Simulation summary

2H-CuAlO2, Bi on the Al site, substitution level 1/8 by HSE06 → theoretical maximum gap around the Fermi energy 2.498 eV, theoretical ε(lowest unoccupied) − ε(highest occupied) 2.498 eV
Pt-Cu compound PtCu in Pmc2_1, Pd on the Pt site (next to 9 Cu and 3 Pt), substitution level 1/12 by HSE12 → N(E) within ~0.4 eV of E_F 0.388 states/eV per atom
Co-Ni-Cu compound Co4NiCu in P3m1, (11-20) face, 7.4 Å thick film by r2SCAN → net magnetic moment μ 1.36 Bohr magnetons per atom
black orthorhombic CsPbI3 by r2SCAN → theoretical smallest valence-to-conduction band gap at the same k-point 2.924 eV
Fe2Hf3Si4 in C2/m, (010) surface, 5.8 Å film by HSE06 → N(E) within ~0.2 eV of E_F 0.276 states/eV per atom, spin polarisation in the vicinity of the Fermi level -4.21 %, highest spin moment of any atom 2.983 Bohr magnetons
TaSnS3Se in P3m1, neutral S vacancy (site 1 of 3), supercell size: 24 atoms, reference: pure elements by HSE06+D3(BJ) (remark: doubtful: it includes the strain energy of another functional's geometry) → E_f 3.08 eV
La5Ru3Al2 in I213, neutral La vacancy (16-fold site), 40-atom cell by HSE06 → theoretical ε(lowest unoccupied) − ε(highest occupied) 0.000 eV
gallium aluminum phosphide (Ga4Al3P7) in Imm2, neutral P vacancy (site 1 of 4), supercell size: 28 atoms, reference: pure elements by r2SCAN+D3(BJ)-ATM → E_f 4.30 eV
Zr5TaRu8AlGa in P2/m by PET-OMat-S (machine-learned potential) → transverse sound velocity v_t of the polycrystalline aggregate 2.995 km/s, elastic Debye temperature θ_D 392.4 K
Yb-Co-In compound YbCoIn5 in P4/mmm, neutral Co self-interstitial, 28-atom simulation cell by PBEsol → spin polarisation in the vicinity of the Fermi level -3.12 %, highest spin moment of any atom 0.670 Bohr magnetons
scandium indium bismuth nitride (Sc4InBiN2) in Amm2 by r2SCAN → N(E) within ~0.4 eV of E_F 0.460 states/eV per atom
Ti3In in Pmmn, (001) surface, 10.5 Å film by PBEsol+DMFT → theoretical band gap E_g 0.00 eV